DFT-LDA predicts that AsTiZr in I4/mmm (at 15 GPa) has a volume of 15 Å³/atom.
DFT-LDA gives KAg2SbSe4 in I-42m (+0.5% biaxial strain in the (100) plane) a density of states within about 0.2 eV of the Fermi level of 0.034 states/eV per atom.